At the DFT (PBEsol) level, the (100) surface of Zr2AuGe2 [P4/mbm] (10.2 Å film) shows an E_surf of 1.77 J/m2.
According to DFT (PBEsol), the (010) face of monoclinic K₂Li₃Br₅ [C2/m, #12] (4.2 Å film) has an E_surf of 0.18 J/m2.
At the HSE06 hybrid DFT level, the (100) surface of ZrTi2In5 [I4/mmm] (6.4 Å film) (remark: doubtful: it includes the strain energy of another functional's geometry) shows an E_surf of 1.34 J/m2.
According to HSE06 hybrid DFT, the (010) surface of Pb4SnS2Se3 [Cm] (6.4 Å film) has an E_surf of 0.39 J/m2.
According to r2SCAN+SOC, the (110) face of cubic MgRhSb [F4̄3m, #216] (6.6 Å film) (remark: doubtful: it includes the strain energy of another functional's geometry) has an E_surf of 1.03 J/m2.
At the PET-OMat-S (machine-learned potential) level, the (0001) face of rhombohedral europium oxide fluoride (6.4 Å film) shows an E_surf of 0.79 J/m2.
According to r2SCAN meta-GGA, the (100) surface of Ta8Rh [I4/mmm] (9.7 Å film) has an E_surf of 3.23 J/m2.
According to HSE06 hybrid DFT, the (100) face of tetragonal FrAuI₂Cl [I4/mmm, #139] (16.2 Å film) has an E_surf of 0.08 J/m2.
According to DFT (PBEsol), the (11-20) surface of KMnSbI6 [P312] (3.8 Å film) (remark: doubtful: a label or description may not fit the structure that was computed) has an E_surf of 0.13 J/m2.
At the DFT (PBEsol) level, the (110) face of orthorhombic Au₃In₃Sn₂ [Pmm2, #25] (4.8 Å film) shows an E_surf of 0.55 J/m2.
According to r2SCAN meta-GGA, the (110) face of tetragonal Al₂SbBi [I4̄2d, #122] (4.4 Å film) has an E_surf of 0.47 J/m2.
At the DFT (PBEsol) level, the (010) surface of Sc5MoN6 [C2/m] (4.7 Å film) shows an E_surf of 2.88 J/m2.